(110)-oriented Sc$_2$SbTe surface in P4/mmm, tetragonal, t$_{film}$ = 5.8 Å
functional: PBEsol
remark: doubtful
work function: 3.90 eV

Au9Sn in C2/m, (100) surface, 18.6 Å film
functional: PBEsol
work function: 5.19 eV

Heusler MgNi2In in Fm-3m, (110) surface, 4.3 Å film
functional: LDA
work function: 3.73 eV

Ti4InGeC2 in P-6m2, (11-20) surface, 4.6 Å film
functional: HSE06
work function: 3.62 eV

(110)-oriented YScRhPt surface in P4mm, tetragonal, t$_{film}$ = 4.7 Å
functional: EV93
work function: 2.85 eV

(010)-oriented CaAg$_2$ZnF$_8$ surface in C2/m, monoclinic, t$_{film}$ = 10.3 Å
functional: vdW-DF3-opt2
work function: 7.33 eV

Cu2SiSe4 in I-42m, (101) surface, 4.7 Å film
functional: PBEsol
work function: 5.63 eV

(001)-oriented Nb$_5$Ru$_6$Pd surface in Immm, orthorhombic, t$_{film}$ = 19.1 Å
functional: LDA
work function: 4.52 eV

(001)-oriented Mg$_3$MoN$_3$ surface in Cmcm, orthorhombic, t$_{film}$ = 6.7 Å
functional: PBEsol
work function: 3.50 eV

(10-10)-oriented CaHgSn surface in P6$_3$mc, hexagonal, t$_{film}$ = 8.3 Å
functional: r2SCAN
work function: 4.02 eV

(100)-oriented ZrTiCu surface in P4/nmm, tetragonal, t$_{film}$ = 4.6 Å
functional: r2SCAN
work function: 3.58 eV

(110)-oriented Co$_2$PtNi$_2$Al$_5$ surface in P4/mmm, tetragonal, t$_{film}$ = 6.0 Å
functional: HSE06
work function: 4.91 eV

RuGa2 in Fddd, (001) surface, 8.7 Å film
functional: PBEsol
work function: 4.48 eV

Zr2PtGa2 in P4/mbm, (100) surface, 13.0 Å film
functional: HSE06
work function: 3.52 eV

(100)-oriented Ca$_2$Ni$_2$Ga$_3$ surface in C2/m, monoclinic, t$_{film}$ = 13.4 Å
functional: SG4
work function: 3.11 eV

(010)-oriented TiMo$_3$ surface in P2$_1$/m, monoclinic, t$_{film}$ = 4.4 Å
functional: PBEsol
work function: 4.56 eV